DFT results

## surface decomposition of MoBr3* to MoBr2* + Br* on the Si termination of Mo5Si3(110)
rev-vdW-DF2 results
Mo–Br distance in the transition state, breaking bond: 4.01 angstrom
ν_imag of the transition state (magnitude, slab frozen): 31 cm-1
net atomic Bader charges summed over the adsorbate in the transition state: -1.11 e
change in forward activation energy on including zero-point energy: 0.00 eV